Relaxed structures from a DFT study of one impact of a neutral 25 eV Ar atom on hydroxylated monoclinic HfO2(-111), with 2.3 terminal OH and 2.3 bridging OH per nm²; incident along the normal, aimed at a point 0.1 Å from the highest Hf atom, on a line that passes 1.78 Å from O 0.7 Å below the top and 0.10 Å from Hf 1.7 Å below the top

They can include metastable forms, forms that only their symmetry keeps from distorting, and reference structures, such as a clean host or a free molecule. Many lattices were held, and may come from another functional. Learned potentials proposed many of the starting structures, and made any amorphous part.

A slab after an impact (12 H, 48 Hf and 102 O atoms), relaxed in r2SCAN with the first 39 atoms held:
162
Lattice="11.8704 0 0 -4.9449 11.0328 0 0 0 28.5" pbc="T T F"
H 5.751 0.775 2.004
H 0.148 4.439 2
H 6.411 8.122 2.001
O 6.536 0.742 2.556
O 0.933 4.409 2.553
O 7.196 8.091 2.554
H 7.313 2.317 2.789
H 1.708 5.995 2.787
H -3.897 9.674 2.787
O 7.827 3.063 3.194
O 2.221 6.74 3.193
O -3.384 10.418 3.194
O 10.59 0.437 3.717
O 4.985 4.115 3.717
O -0.62 7.793 3.717
O 4.18 0.523 3.891
O -1.425 4.201 3.891
O 4.84 7.878 3.891
O 1.743 1.992 4.309
Hf 9.5 2.307 4.263
O 8.008 5.67 4.308
Hf 3.895 5.984 4.263
O 2.403 9.348 4.307
Hf -1.71 9.662 4.263
Hf 6.26 0.164 4.485
O 8.253 0.694 4.528
Hf 3.756 2.563 4.468
Hf 0.655 3.841 4.484
O 2.648 4.372 4.528
Hf -1.849 6.241 4.467
Hf 6.92 7.519 4.484
O -2.957 8.05 4.527
Hf 4.416 9.918 4.467
Hf 0.508 0.409 4.787
Hf 6.774 4.087 4.787
Hf 1.168 7.764 4.787
O 5.817 2.115 5.188
O 0.213 5.793 5.187
O 6.478 9.47 5.187
O -0.557 2.246 5.382
O 5.708 5.923 5.38
O 0.103 9.601 5.381
O 8.511 3.206 5.737
O 2.906 6.884 5.736
O -2.699 10.563 5.737
O 3.707 2.791 6.444
O -1.896 6.47 6.443
O 4.369 10.147 6.443
O 6.628 0.156 6.828
O 1.022 3.835 6.831
O 7.289 7.512 6.829
O 0.207 0.301 6.953
O 6.472 3.976 6.953
O 0.868 7.655 6.952
Hf 5.486 1.984 7.317
Hf -0.117 5.662 7.318
Hf 6.148 9.338 7.315
O 4.213 0.402 7.557
Hf -0.266 2.291 7.592
O -1.392 4.08 7.556
Hf 6 5.967 7.586
O 4.874 7.756 7.555
Hf 0.395 9.644 7.586
O 9.635 1.668 7.738
O 4.03 5.346 7.738
O -1.576 9.027 7.737
Hf 8.522 3.491 7.761
Hf 2.916 7.168 7.761
Hf -2.69 10.851 7.762
Hf 8.387 0.096 8.024
Hf 2.78 3.776 8.026
Hf -2.823 7.454 8.024
O 1.772 1.796 8.375
O 8.044 5.471 8.368
O 2.439 9.148 8.371
O 7.233 1.957 8.556
O 1.63 5.637 8.557
O -3.975 9.317 8.554
O 4.51 2.886 8.905
O -1.091 6.567 8.904
O 5.171 10.236 8.903
O -0.284 2.614 9.629
O 5.985 6.282 9.617
O 0.383 9.959 9.62
O 8.868 3.524 9.97
O 3.264 7.205 9.972
O -2.343 10.891 9.971
O 8.065 0.023 10.155
O 2.453 3.7 10.155
O -3.153 7.377 10.152
Hf 1.445 1.722 10.504
Hf 7.719 5.39 10.494
Hf 2.113 9.068 10.497
O 0.198 0.145 10.78
Hf 7.582 2 10.768
O 6.466 3.817 10.783
Hf 1.975 5.677 10.78
O 0.865 7.497 10.788
Hf -3.628 9.356 10.767
Hf 4.496 3.203 10.936
Hf -1.109 6.877 10.936
Hf 5.16 10.553 10.932
O 5.626 1.413 10.976
O 0.023 5.088 10.976
O 6.288 8.76 10.979
Hf -1.261 3.517 11.223
Hf 5.009 7.179 11.204
Hf -0.595 10.868 11.199
O 9.637 1.514 11.577
O 4.021 5.184 11.581
O -1.574 8.867 11.569
O 3.207 1.667 11.697
O -2.392 5.337 11.669
O 3.87 9.014 11.695
O 0.514 2.694 12.092
O 6.767 6.333 12.076
O 1.194 10.052 12.076
O 7.613 2.316 12.795
O 1.992 5.976 12.806
O -3.605 9.692 12.777
O 5.45 10.605 13.144
O 4.806 3.24 13.153
O -0.794 6.922 13.157
O 4.68 7.061 13.332
O -0.913 10.748 13.315
O 10.271 3.39 13.373
Hf 9.359 1.402 13.722
Hf 3.731 5.08 13.75
Hf -1.869 8.768 13.723
O 1.598 1.121 14.031
Hf 6.747 6.607 14.04
O -3.153 7.218 14.049
O 2.255 8.471 14.025
Hf 4.248 9.003 14.049
Hf 1.146 10.278 14.043
Hf 3.586 1.648 14.055
Hf 0.482 2.927 14.063
O 7.884 4.789 14.074
Hf -2.005 5.379 14.093
O 2.507 3.497 14.234
O 3.163 10.856 14.249
Hf 6.597 3.2 14.263
Hf 0.996 6.861 14.295
Hf -4.603 10.543 14.271
O 0.094 4.93 14.627
O 6.328 8.645 14.636
O 5.675 1.288 14.663
O 11.118 1.36 14.835
O 5.512 5.053 14.827
O -0.084 8.746 14.819
O -2.925 9.775 15.315
O 8.232 2.354 15.366
O 2.681 6.108 15.355
H -2.403 10.522 15.736
H 3.203 6.862 15.759
O 3.325 1.06 15.992
H 8.006 1.667 16.014
O 3.992 8.462 15.999
O -2.101 5.633 16.052
H 4.144 0.982 16.502
H 4.804 8.41 16.525
H -1.37 5.311 16.596
